Calculated properties

- V₁₆CoSi₇O₅₆ in #148: DFT-r2SCAN largest atomic moment 0.74 μB, magnetisation 0.01 T, lead of parallel spins over the best other order 356 meV per magnetic atom